r2SCAN+rVV10 gives the etch step H(g) → H (on its neighbour Ge), with the surface's Ge-Ge parted (the first reaction of H• near the Ge-Ge back bond of (*Ge)2(*GeCl)GeCl) on Cl-terminated Ge(100)-(2×1), one Cl per dimer atom (1.28 nm² cell) a Ge-H distance of the newly formed bond in the product of 1.55 Å.
r2SCAN+rVV10 predicts that the etch step H(g) → H (on its neighbour Ge), with the surface's Ge-Ge parted (the first reaction of H• near the Si-Ge back bond of (*Ge)(*Si)SiH2; once the site has reacted with 1 H2) on Si0.5Ge0.5(100)-2×1 capped with one H per dimer atom (at a site where one Ge atom starts bonded to Si at 2.39, Ge at 2.43, Ge at 2.44, Ge at 2.45 Å, 1.22 nm² cell) (remark: one random arrangement of the alloy) has a Ge-H distance of the newly formed bond in the product of 1.56 Å.